Task: estimate the DFT-r2SCAN result for Hg2STe [P63mc].
Answer: lowest zone-centre optic mode frequency (negative when imaginary) 12.92 1/cm

Q: What does Tersoff (force field) give for SiGe [Cm] (at 0.5 GPa)?
A: The lowest zone-centre optic mode frequency (negative when imaginary) is 142.9 1/cm.